Task: estimate the DFT-PBE result for a (111)-oriented film of Co (cobalt) (about 10 Å thick, with Ru for the outermost Co).
Answer: mean nearest-neighbour distance 2.443 Å, thickness between the outermost atoms 8.365 Å and minimum distance d_min from a substitution site to any atom in the rest of the slab 2.568 Å

Task: estimate the DFT (r2SCAN) result for the (010) surface of VWSi4 in Cmmm (11.7 Å film).
Answer: mean nearest-neighbour distance 2.515 Å, film thickness measured between the outermost atomic centers 10.16 Å and minimum distance between any two atoms 2.472 Å

Task: estimate the DFT (r2SCAN) result for the (010) surface plane of iridarsenite (iridium diarsenide) (9.1 Å film).
Answer: mean nearest-neighbour distance 2.399 Å, film thickness measured between the outermost atomic centers 7.904 Å and minimum distance between any two atoms 2.313 Å

Q: What does DFT-PBE give for a (001) film of Fe (about 7 Å thick, with Ti for the outermost Fe)?
A: The mean nearest-neighbour distance is 2.454 Å, the thickness between the outermost atoms is 5.712 Å and the minimum distance d_min from a substitution site to any atom in the rest of the slab is 2.448 Å.

Task: estimate the DFT-PBEsol result for the monoclinic AlIn2Cu3O6(100) surface in C2/m, No. 12 (5.1 Å film).
Answer: mean nearest-neighbour distance 1.893 Å, film thickness measured between the outermost atomic centers 3.400 Å and minimum distance between any two atoms 1.810 Å

Q: What does DFT (r2SCAN) give for the zinc-blende indium nitride(110) surface (7.1 Å film)?
A: The mean nearest-neighbour distance is 2.109 Å, the film thickness measured between the outermost atomic centers is 5.387 Å and the minimum distance between any two atoms is 2.066 Å.

Q: What does DFT-PBEsol give for the orthorhombic AgLiNa3Cl3Br2(100) surface in Imm2, No. 44 (6.0 Å film)?
A: The mean nearest-neighbour distance is 2.662 Å, the film thickness measured between the outermost atomic centers is 4.226 Å and the minimum distance between any two atoms is 2.406 Å.

Task: estimate the DFT-PBEsol result for the trigonal Ge5SiC2(11-20) surface in P3m1, No. 156 (7.2 Å film).
Answer: mean nearest-neighbour distance 2.110 Å, film thickness measured between the outermost atomic centers 7.024 Å and minimum distance between any two atoms 1.881 Å

Task: estimate the DFT-PBEsol result for the monoclinic PtGeO3(010) surface in Cc, No. 9 (5.9 Å film).
Answer: mean nearest-neighbour distance 1.869 Å, film thickness measured between the outermost atomic centers 4.548 Å and minimum distance between any two atoms 1.813 Å

Task: estimate the DFT-PBE result for the (110) surface of BaSrF2Cl2 in Imma (4.3 Å film).
Answer: mean nearest-neighbour distance 2.616 Å, film thickness measured between the outermost atomic centers 3.251 Å and minimum distance between any two atoms 2.425 Å

Q: What does DFT-PBEsol give for a (110)-oriented film of PtAl2 (platinum dialuminide) (about 8 Å thick, with Ni for the outermost Al)?
A: The mean nearest-neighbour distance is 2.419 Å, the thickness between the outermost atoms is 5.877 Å and the minimum distance d_min from a substitution site to any atom in the rest of the slab is 2.427 Å.

Task: estimate the DFT-PBEsol result for the orthorhombic Na2K3Cl5(010) surface in Immm, No. 71 (9.1 Å film).
Answer: mean nearest-neighbour distance 2.925 Å, film thickness measured between the outermost atomic centers 6.228 Å and minimum distance between any two atoms 2.784 Å